DFT results

A C atom (in C6H19AlHfN3O2; bonded to 3 H and N; one of 6 alike) of the adsorbed product of the step Al-O-H* + Hf(NMe2)4 → Al-O-Hf(NMe2)3* + HNMe2 (earlier: AlMe3 monomer binds at O-H and loses Me as CH4, then H2O replaces the grafted group's Me with OH, releasing CH4 (twice)) on α-cristobalite SiO2(101) with 4.9 single silanols per nm² (coverage 0.61 per nm²) was studied in r2SCAN+rVV10 (remark: the product may have lower forms), where its shortest bond length C-H equals 1.09 Å, its longest bond length C-H equals 1.10 Å, its bond length C-N equals 1.45 Å and its height above the adsorbate-free surface's top heavy atom equals 3.0 Å.